- surface step Ru(acac)3* → Ru(acac)2* + acac* on a slab of Ru(0001) carrying 5.0 preadsorbed CH3 per nm², 1.59 nm² cell, acac: acetylacetonate: RPBE//rev-vdW-DF2 (remark: the barrier may be too high, as the path starts above the reactants' lowest state; a lower path may have been missed) transition-state energy referenced to the vapor-phase reactant 5.09 eV